Compound; Symmetry; System; Functional; Remark; Result
orthorhombic vanadium tungsten nitride VW2N3; No. 38; neutral nitrogen vacancy defect (Va_{N}) (next to 4 V and 2 W), 30-atom supercell; r²SCAN; -; "mean outward NN displacement Δr around the defect 0.020 Å; greatest distance moved by any host atom 0.048 Å"
TiTaV2O8; P2/m; -; PBEsol; -; net magnetic moment μ 0.25 μB/atom
niobium tin sulfide Nb3SnS8; -; freestanding sheet; PBEsol; doubtful: the cell and its end members may not have kept one structure; enthalpy of mixing from the two-dimensional end members SnS2 and NbS2 of the same structure type 86.51 meV/atom
orthorhombic GaInAl2Te3Se (010) surface; No. 71; slab thickness = 5.8 Å; r²SCAN; -; surface formation energy 0.17 J/m²
Ga8Al2AsP3Sb6; P1; -; PBE; doubtful: the gap is so narrow that the bands may be inverted; direction-averaged hole mass m_h (harmonic mean) 0.060 m₀
tetragonal intermetallic NbNi2In; No. 123; -; PBEsol; -; "average DOS within approximately ±0.2 eV of the Fermi level 0.738 states/eV per atom; mean magnitude of the group velocity on the Fermi surface 3.066 10⁵ m/s"
trigonal Ga2SeS; No. 156; substitutional zinc impurity at the gallium site (Zn_{Ga}) (site 4 of 8), with 4.17% zinc; PBE+D3(BJ); doubtful; "net magnetic moment of the simulation cell (spin only) 0.124 Bohr magnetons; largest local magnetic moment (spin contribution) 0.013 Bohr magnetons"
Y2Sc6AlInN10; Pm; -; PBEsol; -; "average bond length from In to its 6 closest atoms 2.286 Å; average bond length from Al to its 6 closest atoms 2.170 Å"